First-principles data

Crystal, Case, Method, Remark, Spin-up minus spin-down electron count in the atom's Voronoi cell [electrons]
bixbyite yttrium oxide, "complex formed by Al replacing Y and an O interstitial (Al_Y–O_i), charge +1, spin 1/2, on the Y site with 6 O at a mean 2.28 Å, about C1 symmetry, nucleus: Y with 6 O at 2.22 to 2.36 Å, 2.32 Å from the atom with the most spin", DD-PBE0 on HSE06 geometries, this charge is never the stable one, -0.007